Calculated properties

the gas-phase addition WO2Cl2 + SiH2Cl2 → WO(SiH2ClO)Cl3 was studied in transition-state theory with Eckart tunneling on ωB97M-V//ωB97X-D3(BJ) (remark: not checked against measurements; may be far slower at low pressure), where its decadic logarithm of the reaction rate constant in cm³ per molecule per second at 100 °C in the high-pressure limit equals -22.1, its decadic logarithm of the reaction rate constant in cm³ per molecule per second at 200 °C in the high-pressure limit equals -20.7, its decadic logarithm of the reaction rate constant in cm³ per molecule per second at 300 °C in the high-pressure limit equals -19.7 and its decadic logarithm of the reaction rate constant in cm³ per molecule per second at 400 °C in the high-pressure limit equals -19.0.
adsorbed Si(CH3)(OC(CF3)(CHC(CF3)(O))) on ruthenium (0001) was studied in r2SCAN+rVV10//rev-vdW-DF2 (remark: the same calculation in rev-vdW-DF2 missed its lab check), where its E_f vs. CH4(g), SiH4(g), H2O(g), HF(g) and H2(g) equals 6.26 eV.
the aqueous conversion of [VO(H3SiO4)(OH)2] (tetrahedral, singlet, ligand bound by 1 O, protonated at O ×3) to [VO2(H3SiO4)(H2O)3] (octahedral, singlet, ligand bound by 1 O, protonated at O ×3) (balanced by liquid water; ligand, in any protonation state: silicate) was studied in r2SCAN-D4/SMD//B3LYP-D4 with no outer waters (remark: not checked against measurements), where its ΔG° at 25 °C equals 34.5 kJ/mol.
Vacancy-mediated Zr diffusion on the Co sublattice in fluorite-type cobalt disilicide (Fm-3m, No. 225) (path: the lowest for long-range travel) was studied in DFT-PBEsol (remark: a rival form or path lies close; not checked against measurements), where its volume of migration, defined as +∂Em/∂p equals 1.8 Å3, its dE_m/dε for in-plane biaxial strain, (001) plane (ε > 0 in tension, min. over orientations) equals -91 meV/%, its highest slope of migration energy vs. tensile biaxial strain in the (001) plane among hop orientations equals 55 meV/%, its lower limit over orientations of the slope of hopping barrier versus tensile strain, uniaxial loading along [100] equals -50 meV/% and its max. dE_m/dε over orientations (uniaxial stress ∥ [100], tensile ε > 0) equals 41 meV/%.
Within transition-state theory on ωB97M-V//r2SCAN+rVV10, the reaction AsH3 → AsH2* + H* (with the H going to the surface's O, opening one of the surface's Si-O bonds) on a-SiO2 with an OH site density of 4.1 sites/nm² (at a gas pressure of 10 Pa, in a 1.45 nm² simulation cell) (remark: r2SCAN+rVV10 missed its lab check on sticking probabilities; one patch of a glass that a learned potential made; the slab has a lower form) is found to have an Arrhenius activation energy of the reaction from the adsorbed state at 250 °C of 2.33 eV, a common logarithm of the forward reaction rate coefficient (per second, from the adsorbed state) at 250 °C of -10.4, a log10(k_rev/s⁻¹) at 250 °C of 1.1 and a log10 of the forward turnover frequency in s⁻¹ at 250 °C, neglecting the reverse reaction of -17.7.
Within r2SCAN+rVV10, the reaction HfCl4 → HfCl3* + Cl* at a full inhibitor layer of butylamine (bound by BuNH2 → C4H10N* + ½ H2; 6.1 per nm²), less one molecule per cell, on clean W(110) surface (supercell area of 1.48 nm²) (remark: not checked against measurements; the inhibitors move aside, over an unknown barrier) is found to have an adsorbed-product state energy with respect to the isolated reactants of 0.07 eV.
Within RPBE on rescaled rev-vdW-DF2 geometries, Sn in place of one Si atom 2.5 Å below the Ni/Si-terminated NiSi(111) surface (axes b < a < c) (remark: the same calculation in rev-vdW-DF2 missed its lab check on pure metals) is found to have a substitution energy E_sub (Sn from solid α-Sn, Si to solid Si) of 1.23 eV and an energy change on moving the impurity to this site from an equivalent site 4.9 Å below the surface of -0.04 eV.
Within ωB97M-V//ωB97X-D3(BJ), the gas-phase dissociation tBuNHNH2⁺ → (CH3)3CNNH2 + H⁺ (parent molecule: tert-butylhydrazine) (remark: not checked against measurements) is found to have an E_diss at 0 K of 9.62 eV.
Within hybrid DFT (HSE06), interstitial Ti (Ti_i) in 4H-silicon carbide (4H polytype, charge 0, spin 1, about Cs symmetry, nucleus: Si with 4 C at 1.87 to 1.98 Å and 1 Ti at 2.40 Å, 2.4 Å from the atom with the most spin) (remark: the ground state is unsure; the isotropic part lacks core polarization) is found to have a smallest-magnitude principal value of the ²⁹Si hyperfine tensor of 13.6 MHz, a ²⁹Si principal hyperfine coupling constant (intermediate in magnitude) of 16.1 MHz and a silicon-29 hyperfine interaction along the principal axis of strongest coupling of 17.2 MHz.
Within DFT (r2SCAN), an O atom (bonded to 2 In and 1 Ga; 3.20 Å from the defect) at an O vacancy holding one H (charge -1; as H on metal; the missing O was bonded to 4 In; nearest metals In at 1.7 Å, In at 1.9 Å, In at 2.2 Å, In at 3.1 Å and In at 3.7 Å) in amorphous mixed oxide of indium, gallium and zinc in the atomic proportions 10:1:1 (remark: such values missed their lab check; a learned potential made the glass; it may ionize in a larger cell; metals trap two of the electrons, and in HSE06 such forms are almost never as stable as charge +1) is found to have a C_Q(¹⁷O) of 3.29 MHz and an EFG tensor asymmetry of 0.68.
Within DFT (r2SCAN), the H–H complex (H_i–H_i) in hexagonal lanthanum oxide (most favourable atomic arrangement for each defect charge) (remark: not checked against measurements) is found to have a V_rel (q = 0) of 2.5 Å3, a rate of change of formation energy with (001) in-plane biaxial tensile strain at charge 0 of -50 meV/%, a strain derivative of the defect formation energy for uniaxial stress along [100] (tensile strain positive), charge state 0, minimum over defect orientations of -20 meV/% and a strain sensitivity of the defect formation energy under [100] uniaxial tensile stress, signed maximum over orientations (q = 0) of -4 meV/%.
Within harmonic transition-state theory on optB88-vdW//rev-vdW-DF2, the surface reaction between RhCl3* and BH2* giving RhCl2* and BH2Cl* on rhodium (111) (remark: the same calculation in rev-vdW-DF2 missed its lab check on barriers) is found to have a log10 of the forward rate constant in site⁻¹ s⁻¹ at 200 °C and unit coverages of 6.8, a log10 of the forward rate constant in site⁻¹ s⁻¹ at 300 °C and unit coverages of 7.7, a log10 of the forward rate constant in site⁻¹ s⁻¹ at 400 °C and unit coverages of 8.3 and a log10 of the reverse rate coefficient in s⁻¹ per surface site at 300 °C, for unit coverages of the reacting species of 9.6.
polar orthorhombic (Pca21) ZrO2 with Ce on 12.5% of the cation sites, with the dopants filling adjacent cation planes in turn, normal to the polar phase's a axis (stress-free, Zr28Ce4O64 cell, uniform polarization reversal with oxygen crossing the cation planes, through Pbcm) was studied in HSE06 on r2SCAN+rVV10 geometries, where its calculated electronic band gap (at the transition state) equals 3.85 eV.
Within transition-state theory on rev-vdW-DF2//r2SCAN+rVV10, the etch step *OH + *OH → *O + H2O(g) (H2O forming from OH and a neighbouring OH; once the site has reacted with 2 HBr) on uncovered amorphous HfO2 surface (cell area 1.19 nm²) (remark: not checked against measurements; one patch of a glass that a learned potential made; the initial surface may have a lower form; the products lie above the transition state) is found to have a log10 of the rate constant for crossing the barrier (in s⁻¹) at 25 °C of -5.8, a log10 of the rate constant for crossing the barrier (in s⁻¹) at 250 °C of 2.3 and a log10 of the rate constant for crossing the barrier (in s⁻¹) at 600 °C of 6.6.
Nb_B in free-standing monolayer h-BN was studied in r2SCAN+rVV10, where its q at EF = E_VBM + Eg/2 equals 0.00 e.
Within DFT (r2SCAN), a Pb atom occupying a Zn lattice site (Pb_Zn) in zinc oxide (charge state +2) (remark: such values missed their lab check, which had only other elements) is found to have a mean initial-state Zn 2p binding energy shift of 3 atoms at 3.3 Å from the defect centre, relative to the pristine crystal of 1.04 eV and a mean initial-state Zn 2p binding energy shift of 7 atoms at 3.4 Å from the defect centre, relative to the pristine crystal of 0.98 eV.
the reaction MoOCl4(g) + 5 SiH3N(CH3)2(g) → MoSi2(s) + 5 CH3NCH2(g) + 2 SiCl2(g) + SiO(g) + 10 H2(g) was studied in rev-vdW-DF2 (remark: this method missed its lab check, putting depositions too far uphill), where its electronic contribution to the reaction energy equals 7.32 eV, its Gibbs reaction energy at 200 °C, all gases at 1 bar each equals -1.32 eV, its Gibbs reaction energy at 300 °C, all gases at 1 bar each equals -2.84 eV and its Gibbs reaction energy at 400 °C, all gases at 1 bar each equals -4.38 eV.
Within ωB97M-V//ωB97X-D3(BJ), the gas-phase dissociative electron attachment e⁻ + As(OMe)2 → As(OMe) + OCH3⁻ (remark: not checked against measurements) is found to have a thermochemical threshold Eth(0 K) of 1.55 eV.
Within B3LYP-D4/C-PCM with no outer waters, [TiOCl2(OH)(H2O)2]⁻ in aqueous solution (distorted octahedron, spin multiplicity 1) is found to have an O–H distance for the bond involving the most positive hydrogen atom of 0.971 Å, a zero-point vibrational energy (ZPVE) of 175.0 kJ/mol and a titanium coordination number (CN) of 6.
the reaction CHCC* → CH* + C2* on Al/Co-terminated CoAl(110) was studied in optB88-vdW//rev-vdW-DF2 (remark: not checked against measurements; the program warned about an electronic state), where its reaction energy relative to isolated adsorbed species, without coadsorbate interactions equals -0.09 eV.
HF2⁻-mediated Ge–Si bond scission in the SiGe model cluster Ge(OH)2F-SiH3 in water (microsolvated by 3 extra waters, 1 mol/L etchant, associative route, not the most favorable path found) was studied in ωB97M-V/C-PCM//B3LYP-D4 (remark: this method missed its lab check; ωB97M-V's barriers for Ge and SiGe are far above those from measured etch rates), where its maximum Gibbs energy rise from the reactants or any minimum to a later transition state at 25 °C equals 152.9 kJ/mol.
a 3-atom Cu cluster on bare β-Mo2N(001) (lowest form found, unreacted with the surface) was studied in DFT-PBEsol (remark: the same calculation in r2SCAN+rVV10 missed its lab check; a much lower form may have been missed), where its Eb/n relative to isolated adatoms (positive = attractive) equals 0.00 eV, its detachment energy of one atom to an isolated adatom equals 0.52 eV, its per-atom energy with the bulk metal as zero equals 0.45 eV and its Eb/n relative to isolated gas-phase atoms (positive = bound) equals 3.63 eV.
Within DFT (r2SCAN), substitutional F at the O site in low-density amorphous InGaZnO4 (ρ = 5.53 g/cm³) (charge +1, as a fluoride ion, with F bonded to In at 2.17 Å, In at 2.27 Å, Zn at 2.35 Å) (remark: a learned potential made the glass) is found to have a harmonic frequency of the defect's highest localized mode with the host clamped of 336 1/cm and an AIM charge q(F) of that atom of -0.80 e.
Within DFT (LDA), polar orthorhombic (Pca21) Hf0.5Zr0.5O2 with Ti on 6.25% of the cation sites ((001) film at -3% biaxial strain, one quasi-random Hf15Zr15Ti2O64 cell) (remark: not checked against measurements) is found to have a one third of the trace of the static dielectric tensor at fixed strain of 22.2, an out-of-plane static relative permittivity of the film, strain-clamped of 23.4, an ε∞ (mean) of 5.51, a static dielectric constant along the long a axis at fixed strain of 19.6, an ε22^S (static) of 23.6 and a low-frequency dielectric constant along [001], the polar axis, at constant strain of 23.4.
A Bi atom occupying a S lattice site (Bi_S) in tungstenite (tungsten disulfide) (P63/mmc, No. 194) was studied in G0W0 from r2SCAN + r2SCAN+rVV10 relaxation energies (remark: spin-orbit coupling matters here, and is left out; not converged with the cell's size; not checked against measurements), where its acceptor ionization energy (0/-1) equals 0.29 eV.
Within optB88-vdW//rev-vdW-DF2, the dissociation of adsorbed MoF2 into adsorbed MoF and F on N-precovered Mo(110) (8.0 N atoms per nm²) (A = 1.12 nm²) (remark: the same calculation in rev-vdW-DF2 missed its lab check on clean surfaces' barriers; the surface itself rearranges; only an estimate, as no saddle converged) is found to have an activation energy (Ea) relative to the adsorbed reactant state of 0.27 eV, a reverse reaction barrier with respect to separately adsorbed products of 0.00 eV and a transition-state energy relative to that on the clean surface, both referenced to the gas phase of -0.66 eV.
a bilayer of α-In2Se3-type Ga2Se3 (fourfold side down) on α-In2Se3-type Ga2Se3 (fourfold side up) in AcBbA BaAcB stacking (sites lettered from the bottom, anions in capitals) was studied in r2SCAN+rVV10 (remark: not checked against measurements), where its interlayer distance between facing atomic planes equals 3.315 Å and its interlayer breathing mode frequency in the rigid-layer approximation equals 22.9 1/cm.
the aqueous conversion of [TiO(C2H4NO2)(OH)3(H2O)]²⁻ (distorted octahedral, singlet, ligand bound by 1 amine N) to [TiO(C2H4NO2)(OH)3]²⁻ (trigonal bipyramidal, singlet, ligand bound by 1 amine N) (balanced by liquid water; ligand, in any protonation state: glycinate) was studied in ωB97M-V/SMD//B3LYP-D4 with no outer waters (remark: not checked against measurements), where its ΔG° at 25 °C equals -10.5 kJ/mol.
Within ωB97M-V//PBE0-D3(BJ), the gas-phase reaction BiH2(vinyl) → BiH2 + vinyl (remark: not checked against measurements) is found to have a bond dissociation enthalpy, ΔH_298 of 232.0 kJ/mol, a Gibbs free energy of reaction at 298 K and 1 bar of 184 kJ/mol, a Gibbs free energy of reaction at 500 K and 1 bar of 151 kJ/mol and a Gibbs free energy of reaction at 700 K and 1 bar of 118 kJ/mol.
the gas-phase dissociative electron attachment e⁻ + AsClBr2 → AsClBr⁻ + Br was studied in PBE0-D3(BJ)//ωB97X-D3(BJ) (remark: not checked against measurements; a ground state's spin is unsure), where its thermochemical threshold Eth(0 K) equals 0.86 eV.
Within DFT (r2SCAN), a free-standing (10-10) nanofilm (thickness 0.84 nm) of hexagonal molybdenum phosphide (P-6m2, No. 187) (6 atomic layers thick, inequivalent surfaces, P-terminated top covered by an ordered chlorine overlayer at 9.7 atoms nm⁻²) (remark: not checked against measurements; the adsorbed atoms are so close that they probably repel and overlap) is found to have an energy of adsorption per chlorine atom from 1/2 Cl2, negative when bound, neglecting zero-point vibrations of -1.23 eV.
the gas-phase dissociative ionization e⁻ + Se(OMe) → Se⁺ + OCH3 + 2 e⁻ was studied in ωB97M-V//ωB97X-D3(BJ) (remark: not checked against measurements), where its thermochemical threshold Eth(0 K) equals 12.05 eV.